Calculated properties

1. Y3MgO (space group Pm-3m), (211) surface: r2SCAN surface energy γ 1.2 J/m^2
2. CaHfIr2 (space group P4/mmm): r2SCAN specific surface energy of the easiest face in its most favourable termination 0.56 J/m^2, work function of the most stable termination of the lowest-energy surface 3.38 eV
3. Sn5Te6 (space group R-3m): HSE06 formation energy from the elements -0.2 eV/atom
4. zinc aluminum telluride (space group I-4): r2SCAN formation energy from the elements -0.6 eV/atom
5. beta-manganese orthogermanate: r2SCAN formation energy from the elements -1.9 eV/atom
6. Ca8In16O31Se (space group R3m): r²SCANh total magnetic moment per atom 0.0 μB/atom
7. Hf2ZnN (space group Cmcm), (010)-oriented surface: r2SCAN surface energy γ 1.7 J/m^2
8. Pd5Sn7 (space group C2), (001)-oriented surface: the study of adsorption in HSE06+D4 (starting from r²SCAN's structures) energy of adsorption of hydrogen from D4-corrected HSE06 0.03 eV, adsorption energy E_ads of CO calculated using HSE06 with the D4 dispersion correction -0.96 eV, hydrogen adsorption energy minus CO adsorption energy from HSE06 with the D4 dispersion correction 0.99 eV